First-principles data

| compound | symmetry | case | theory | remark | result |
|---|---|---|---|---|---|
| HgZnS₂ | No. 3 | - | r2SCAN meta-GGA | doubtful: it includes the strain energy of another functional's geometry | formation energy per atom -0.43 eV/atom |
| HfS₂ | No. 227 | +2% biaxial strain in the (111) plane, other dimensions held | DFT (PBE) | - | calculated smallest valence-to-conduction band gap at the same k-point 0.702 eV |